{"formula": "amorphous GeSe network", "case": "reaction Ge-Ge + NH3 → Ge-NH2 + H-Ge of one molecule with one Ge-Ge bond, typical 2.47 Å Ge–Ge bond, attacked Ge bonded to 2 Se and 2 Ge, leaving Ge to 2 Se and 2 Ge at angles 91°, 102°, 151° to the bond, transition state", "xc": "r²SCAN+rVV10", "remark": "a learned potential made the glass", "imaginary frequency (rest of the glass fixed) [cm^-1]": 679, "Ge···Ge separation between the attacked centre and the departing atom [Å]": 3.59, "distance between the attacked Ge and the N of the molecule [Å]": 1.88, "distance of the transferred hydrogen atom from the molecule's nitrogen atom [Å]": 1.55, "leaving Ge–transferred H separation [Å]": 1.61}
{"formula": "amorphous SiOₓ with x = 1.75 (modelled as Si40O70)", "case": "reaction Si-Si + H2 → Si-H + H-Si of one molecule with one Si-Si bond, at one 2.35 Å bond picked as typical, with the attacked Si bonded to 3 O and 1 Si, and the leaving Si to 3 O and 1 Si at angles of 105°, 112° and 116° to the bond, at the transition state", "xc": "r²SCAN+rVV10", "remark": "the glass is a bond-switching model; other bonds change too", "imaginary frequency (rest of the glass fixed) [cm^-1]": 1173, "Si···Si separation between the attacked centre and the departing atom [Å]": 2.63, "interatomic distance from the attacked Si center to the attacking H of the reacting molecule [Å]": 1.76, "internuclear distance r between the attacking and transferred H atoms of the molecule [Å]": 1.19, "leaving Si–transferred H separation [Å]": 1.64}
{"formula": "sp²-bonded amorphous BN", "case": "reaction B-N + HCl → B-Cl + H-N of one molecule with one B-N bond, TS, one representative scissile bond (originally 1.44 Å), attacked B centre bound to 3 N, leaving-group N bound to 3 B at 110° and 119° to the scissile bond", "xc": "r²SCAN+rVV10", "remark": "the glass is a bond-switching model; the highest of 2 saddles; a higher saddle may lie on the way", "imaginary frequency (rest of the glass fixed) [cm^-1]": 545, "distance between the attacked B and the leaving N [Å]": 1.49, "distance between the attacked B and the Cl of the molecule [Å]": 3.03, "distance of the transferred hydrogen atom from the molecule's chlorine atom [Å]": 1.49, "leaving N–transferred H separation [Å]": 1.40}